First-principles data

HISS run on V_O in amorphous In-W-O (In:W = 14:1 at. ratio) (remark: a learned potential made the glass; not checked against measurements; single trapped electrons weren't searched, and may be lower in hybrids; some of its traps are shallow in r2SCAN, and may ionise in a larger cell; leaves out sites that trap nothing; at some sites another trap is over 1 eV lower) finished: standard deviation among sites of the thermodynamic charge transition level (+2/0) = 0.59 eV, standard deviation over sites of the transition level ε(+2/0), including any exothermic hop at each charge = 0.49 eV, standard deviation across sites of the ε(+2/0) level, with the +2 and 0 states at the same site = 0.31 eV
HSE06 (relaxed in HSE06) run on V_O containing one H in amorphous In_1Ga_1Mg_1O_x (remark: a learned potential made the glass; not checked against measurements; the RPA puts such levels lower in energy; some of its traps are shallow in r2SCAN, and may ionise in a larger cell) finished: standard deviation among sites of the thermodynamic charge transition level (+1/-1) = 0.29 eV, standard deviation over sites of the transition level ε(+1/-1), including any exothermic hop at each charge = 0.27 eV